First-principles data

With r2SCAN meta-GGA, we obtain for the H interstitial (H_i) in zinc-blende gallium monoarsenide (charge +1, C3v symmetry, local vibrational mode: the 2nd highest of 2, a bend or wag of H across its bonds to As and Ga, 2-fold degenerate) (remark: less sure, as it changed much in a smaller cell) a harmonic vibrational frequency of 366 cm-1.
With r2SCAN meta-GGA, we obtain for Ta substituting for Zr (TaZr) in baddeleyite (zirconium(IV) oxide) (in its lowest form at each charge) (remark: the supercell may bias an open shell's anisotropy; not checked against measurements) a lowest eigenvalue of the elastic dipole tensor in charge state 0 (positive for lattice expansion) of -6.9 eV, a second-largest principal component of the elastic dipole tensor for charge state 0 (positive if the defect expands the lattice) of -3.6 eV and a highest principal component of the elastic dipole tensor, P_max (charge state 0, positive for expansion of the host) of -0.8 eV.